r2SCAN+rVV10 predicts that the band of the bend of GeH bonded to Ge and Si (the higher in wavenumber of 2 such; one mode per cell) at the reacting site after the step GeH3* → GeH* + H2(g) (at the two atoms of one dimer (Ge-GeH3 and Ge-H)) on otherwise H-passivated Si(001)-(2×1) surface (2.4 nm² surface cell) (remark: not checked against measurements; this method's intensities are noisy on Si and Ge, and weak ones by twofold or more; the product may have lower forms) has an infrared intensity (per cell, field normal to the surface) of 0.9 km/mol.

r2SCAN+rVV10 predicts that the band of the O-H stretch of weakly hydrogen-bonded OH bonded to Si (one mode per cell) at the reacting site after the step O-H* + SiMe2(NMe2)2 → O-SiMe(NMe2)2* + CH4 on (101)-oriented alpha-cristobalite SiO2 with 4.9 Q3 Si-OH surface sites per nm² (1.6 nm² surface cell) (remark: not checked against measurements; the product may have lower forms) has an infrared intensity (per cell, field normal to the surface) of 10 km/mol.

PBEsol predicts that the band of the rock of NH2 bonded to two Si (one mode per cell) at the reacting site after the step N-H* + MoF6 → N-MoF5* + HF on (0001) surface of β-Si3N4 bearing 6.0 NH2 and 6.0 NH per square nanometer (1.5 nm² surface cell) (remark: not checked against measurements; the product may have lower forms; less sure, as it couples to atoms that were held) has an infrared intensity (per cell, field normal to the surface) of 0.7 km/mol.